DFT results

In2GaAlSb4 (R3m); DFT-PBEsol; B_0 47 GPa
Sc2PdAu (P4/mmm); DFT-HSE06; B_0 115 GPa